First-principles data

According to MACE-MPA-0 (machine-learned potential), MoGeSi (I4mm) (remark: without LO-TO splitting) has a highest optical phonon frequency at Γ of 317 1/cm. According to PET-OMAD-S (machine-learned potential), MgSn2Br6 (P-31m) (remark: without LO-TO splitting) has a highest optical phonon frequency at Γ of 204 1/cm. According to DFT-PBEsol, In4AlP4Sb (I-4) (remark: without LO-TO splitting) has a highest optical phonon frequency at Γ of 398 1/cm. According to DFT-PBE, Li2TaNbO6 (R-3) (remark: without LO-TO splitting) has a highest optical phonon frequency at Γ of 868 1/cm. According to PET-OMat-S (machine-learned potential), trigonal TiCuAl3 intermetallic (P3m1) (remark: without LO-TO splitting) has a highest optical phonon frequency at Γ of 356 1/cm. According to PET-OMat-S (machine-learned potential), monoclinic WMoGe2Si2 (C2/m) (remark: without LO-TO splitting) has a highest optical phonon frequency at Γ of 372 1/cm. According to PBE+D3(BJ), rhombohedral ScSbSe2Te (R3m) (remark: without LO-TO splitting) has a highest optical phonon frequency at Γ of 254 1/cm. According to DFT-PBEsol, hexagonal gallium vanadium carbide GaVC2 (P63mc) (remark: without LO-TO splitting) has a highest optical phonon frequency at Γ of 877 1/cm. At the DFT-PBE level, monoclinic niobium tungsten silicide NbW2Si6 (C2/m) (remark: without LO-TO splitting) shows a highest optical phonon frequency at Γ of 398 1/cm. At the DFT-PBE level, ZrTiPt2Si2 (Pmn21) (remark: without LO-TO splitting) shows a highest optical phonon frequency at Γ of 407 1/cm. According to DFT-PBEsol, CoNiGeSi (Pmc21) (remark: without LO-TO splitting) has a highest optical phonon frequency at Γ of 408 1/cm. At the PET-MAD-S 1.6+D3(BJ) (machine-learned potential) level, InGa2Al2As5 (R3m) (remark: without LO-TO splitting) shows a highest optical phonon frequency at Γ of 381 1/cm. According to MACE-MPA-0 (machine-learned potential), trigonal Cd2AsBr (P3m1) (remark: without LO-TO splitting) has a highest optical phonon frequency at Γ of 138 1/cm. At the DFT-r2SCAN level, trigonal zirconium titanium vanadium nitride ZrTiVN3 (P3m1) (remark: without LO-TO splitting) shows a highest optical phonon frequency at Γ of 591 1/cm. At the DFT-r2SCAN level, trigonal yttrium scandium indium nitride YScInN3 (P3m1) (remark: without LO-TO splitting) shows a highest optical phonon frequency at Γ of 604 1/cm. According to PET-OMat-S (machine-learned potential), orthorhombic Al3AsSb2 (Imm2) (remark: without LO-TO splitting) has a highest optical phonon frequency at Γ of 334 1/cm. According to DFT-PBEsol, monoclinic CoAg2Cu intermetallic (C2/m) (remark: without LO-TO splitting) has a highest optical phonon frequency at Γ of 236 1/cm. According to DFT-PBEsol, CoCu3 (Pm-3m) (remark: without LO-TO splitting) has a highest optical phonon frequency at Γ of 265 1/cm. At the MEAM (force field) level, monoclinic Fe5Co2 intermetallic (C2/m) (remark: without LO-TO splitting) shows a highest optical phonon frequency at Γ of 293 1/cm. At the PET-OMat-S (machine-learned potential) level, monoclinic FeCo4 intermetallic (C2/m) (remark: without LO-TO splitting) shows a highest optical phonon frequency at Γ of 265 1/cm. According to DFT-PBE, trigonal barium calcium gallium phosphide BaCaGa4P4 (P-3m1) (remark: without LO-TO splitting) has a highest optical phonon frequency at Γ of 298 1/cm. According to MACE-MPA-0 (machine-learned potential), cubic titanium nickel silicide TiNiSi (F-43m) (remark: without LO-TO splitting) has a highest optical phonon frequency at Γ of 316 1/cm. At the PBE+D3(BJ) level, trigonal GeSSe (P3m1) (remark: without LO-TO splitting) shows a highest optical phonon frequency at Γ of 355 1/cm. At the SevenNet-l3i5 (machine-learned potential) level, Mo3CrN4 (P-3m1) (remark: without LO-TO splitting) shows a highest optical phonon frequency at Γ of 635 1/cm. At the rVV10 level, monoclinic MnNiCl2Br2 (C2/m) (remark: without LO-TO splitting) shows a highest optical phonon frequency at Γ of 235 1/cm. At the MACE-MPA-0 (machine-learned potential) level, tetragonal lanthanum iron platinum silicide LaFePtSi2 (I-4m2) (remark: without LO-TO splitting) shows a highest optical phonon frequency at Γ of 350 1/cm. At the MACE-MPA-0 (machine-learned potential) level, monoclinic ordered Mg0.6Zn0.4O (C2/m) (remark: without LO-TO splitting) shows a highest optical phonon frequency at Γ of 535 1/cm. At the EAM (force field) level, tetragonal Fe3Co2Ni intermetallic (P4/mmm) (remark: without LO-TO splitting) shows a highest optical phonon frequency at Γ of 282 1/cm. At the DFT-PBEsol level, ZnAl3C3 (R3m) (remark: without LO-TO splitting) shows a highest optical phonon frequency at Γ of 705 1/cm. According to SevenNet-0 (machine-learned potential), monoclinic Ge3STe2 (Cm) (remark: doubtful: it relaxed to a cell whose proportions differ from the given one's by over 8%; without LO-TO splitting) has a highest optical phonon frequency at Γ of 240 1/cm. At the rVV10 level, hexagonal ordered In0.5Ga0.5S (P63mc) (remark: without LO-TO splitting) shows a highest optical phonon frequency at Γ of 308 1/cm. At the MEAM (force field) level, MnFeCo (P3m1) (remark: without LO-TO splitting) shows a highest optical phonon frequency at Γ of 259 1/cm.